DFT results

At the PBEsol level, ordered Hg0.5Zn0.5Al3 in #123 (remark: without LO-TO splitting) shows a maximum zone-center phonon frequency (no LO-TO splitting) of 285 1/cm.

At the PET-OMat-S (machine-learned potential) level, Mo4GaSe8 in F-43m shows a ΔH_f of -0.60 eV atom⁻¹.

According to PBE, ordered Sn0.5Si0.5O2 in #51 (fixed GeSiO4 cell) has a computed direct gap E_g,dir of 3.752 eV.

According to PBEsol, LaCsTe2 in #166 (remark: without LO-TO splitting) has a maximum zone-center phonon frequency (no LO-TO splitting) of 140 1/cm.

According to r²SCAN+rVV10, Ga6La in #221 has a V/N of 27.8 Å^3/atom.

According to HSE06@PBE, ZnCd2MgO4 in #6 has a computed E_gap of 2.00 eV.

According to r²SCAN+rVV10, 2H-WS2 has a softest optical mode frequency at q = 0 (negative if unstable) of 25.17 1/cm.

According to PBE, TaAuPb2O6 in #225 has a V/N of 14.3 Å^3/atom.

At the AM05 level, Ni2CoSi6 in #164 (remark: doubtful: it includes the strain energy of another functional's geometry) shows a ΔH_f of -0.54 eV atom⁻¹.

At the GFN1-xTB (tight binding) level, ordered Ge0.25Si0.75C in #25 shows an electronic density of states near the Fermi level (within about 0.2 eV) of 0.221 states/eV per atom.

At the PBE level, MnHfP in #129 shows a V/N of 14.5 Å^3/atom.

According to rev-vdW-DF2, Ge4S2SeTe in #6 (+2% isotropic strain within the (001) plane) has a computed E_gap of 0.79 eV.